Calculated properties

- gas-phase dissociation SeCl(NEt2) → SeCl + NEt2: B2GP-PLYP-D3(BJ)//ωB97X-D3(BJ) (remark: not checked against measurements) ΔE_diss(0 K) 2.35 eV
- 2H-aluminum nitride, calcium-hafnium pair (Ca_Al–Hf_Al), charge +1, spin 1/2, about C1 symmetry, nucleus: Al with 4 N at 1.85 to 1.90 Å, 1.9 Å from the atom with the most spin, the higher in isotropic coupling's size of 2 such: PBEsol on HSE06 geometries (remark: the isotropic part lacks core polarization) ²⁷Al Fermi contact coupling A_iso -19.7 MHz, axial part b of the aluminum-27 hyperfine interaction (A∥ = A_iso + 2b) 0.45 MHz
- H-terminated Ge(001)-(2×1) except at the reaction site, reaction SiCl3* + H* → SiCl2* + HCl(g) (elimination from an adsorbed fragment; the group's Cl leaves with the other site's H, and its Si atom bonds to that site) at neighbouring atoms of two dimers in one row (Ge-SiCl3 and Ge-H), A = 2.56 nm² per surface cell: rev-vdW-DF2//r2SCAN+rVV10 (remark: not checked against measurements) reaction energy ΔEr to the isolated products 1.63 eV, ΔE_rxn (adsorbed products, before desorption) 1.36 eV, desorption energy of the gas-phase product 0.27 eV
- non-crystalline In–Ga–Zn oxide with [In]:[Ga]:[Zn] = 2:1:2, O atom (neighbours Ga at 1.88 Å (which has 4 O), Zn at 1.92 Å (3 O), In at 2.06 Å (4 O); 2.83 Å from the defect) at an O vacancy (charge +2; the missing O was bonded to 2 In and 1 Zn; nearest metals In at 2.2 Å, In at 2.3 Å, Zn at 2.5 Å, Zn at 2.9 Å and Ga at 3.5 Å), broadened by 1 eV, energy scale aligned to the experimental peak of ZnO: LAK with a full core hole on r2SCAN geometries (remark: such values missed their lab check; a learned potential made the glass) O K-edge absorption onset at a cross section of 0.25 Mb 532.11 eV, spectral centroid Ec of the oxygen K-edge absorption in the range 528 to 548 eV 538.14 eV, oxygen K-edge absorption peak energy (1st of 2 peaks) 535.6 eV, energy of the 2nd of 2 peaks in the O K-edge XANES 545.7 eV
- non-crystalline In–Ga–Zn oxide with [In]:[Ga]:[Zn] = 5:1:3, In atom (bonded to 5 O; 2.48 Å from the defect) at interstitial H (charge -1; as a hydroxyl; nearest metals Zn at 2.3 Å, Zn at 2.4 Å, In at 2.5 Å, Zn at 2.7 Å and Ga at 2.8 Å): LAK on r2SCAN geometries (remark: such values missed their lab check, which had only other elements; a learned potential made the glass; the structure isn't a minimum in HSE06; it may ionize in a larger cell; metals trap two of the electrons, and in HSE06 such forms are almost never as stable as charge +1; includes a lasting rearrangement of the glass) C_Q(¹¹⁵In) -213 MHz
- silicon dangling bond backed by one germanium, one oxygen and one silicon atom near the interface of HfO2/SiO2 on Si0.5Ge0.5(001) strained to the silicon lattice, 0.7 Å into the Si0.5Ge0.5 from interface 1, the upper (001) face of Si0.5Ge0.5 against SiO2, total charge 0, reaction: among the atoms of Si• + H2S, a step that breaks Ge-Si, Hf-S and S-H and forms Si-H and Si-S: LC-ωPBE (remark: one path at one site in one model; not checked against measurements) reaction energy ΔEr (EFS − EIS) 0.36 eV
- sinoite (disilicon dinitride oxide), boron-vacancy pair (B_Si–V_O), lowest formation energy configuration for each q: HSE06 (remark: the supercell may bias an open shell's anisotropy; not checked against measurements) minimum principal component of the elastic dipole tensor for q = 0 (positive = expansive) -6.7 eV, second-largest principal component of the elastic dipole tensor for charge state 0 (positive if the defect expands the lattice) -3.9 eV, highest principal component of the elastic dipole tensor, P_max (charge state 0, positive for expansion of the host) 0.7 eV
- alpha-cristobalite SiO2 (101) surface carrying 4.9 × 10¹⁴ single silanols/cm², band of the Al-O stretch of OH bonded to Al and Hf (mixed with the Hf-O stretch of OH bonded to Al and Hf; Hf-O stretch of OH bonded to Hf and Si; one mode per cell) at the reacting site after the step Hf-O-H* + AlMe3 → Hf-O-AlMe2* + CH4 (earlier: HfCl4 binds at O-H and loses Cl as HCl, then H2O replaces the grafted group's Cl with OH, releasing HCl (three times)), in-plane cell area of 1.6 nm²: rev-vdW-DF2 (remark: such values missed their lab check in r2SCAN+rVV10; the product may have lower forms; less sure, as it couples to atoms that were held) vibrational frequency in the harmonic approximation 421 cm-1
- HCOOH* → COOH* + H* step on iridium(111) carrying 2.5 preadsorbed N,N'-dimethylacetamidinate (Me-amd) ligands per nm², 1.61 nm² cell, Me-amd: N,N'-dimethylacetamidinate: harmonic transition-state theory on r2SCAN+rVV10//rev-vdW-DF2 (remark: the same calculation in rev-vdW-DF2 missed its lab check on clean surfaces' barriers) log10(kf/s⁻¹) at 200 °C 5.8, log10(kf/s⁻¹) at 300 °C 6.8, log10(kf/s⁻¹) at 400 °C 7.4, log10 of the reverse rate constant in s⁻¹ at 300 °C, per site at unit coverages 0.8
- clean In0.5Ga0.5As(110) slab, surface area of 1.46 nm² per cell: HSE06//r2SCAN+rVV10 (remark: the alloy is an ordered stand-in) E_VBM − E_vac for the upper half of the slab -5.28 eV, lowest empty level of the top half of the slab, measured from vacuum -3.83 eV
- gaseous SbCl(NiPr2), name: chloro(diisopropylamido)antimony: ωB97M-V//ωB97X-D3(BJ) (remark: not checked against measurements) EA_ad 1.61 eV
- thermal ALD of Rh on Rh(211) from Rh(acac)(cod), then SiH4, doses: 10 Pa for 2 s then 100 Pa for 10 s, with 5 s purges, acac: acetylacetonate, cod: 1,5-cyclooctadiene: a mean-field microkinetic model on rev-vdW-DF2 (worse than guessing on published processes) (remark: this model missed its lab check; every site acts as a step edge in the model; the precursor already loosens a ligand as it lands; the model has no sink for the precursor's carbon, so any that stays limits growth; saturation is unsure, as dense layers rebuild the surface; no growth of Rh, with solid Si favoured; that may be false, as this functional puts deposition too far uphill) net Rh deposition per ALD cycle at 100 °C 0.00 atoms/nm², net Rh deposition per ALD cycle at 200 °C 0.00 atoms/nm², net Rh deposition per ALD cycle at 300 °C 0.00 atoms/nm², net Rh deposition per ALD cycle at 400 °C 0.00 atoms/nm²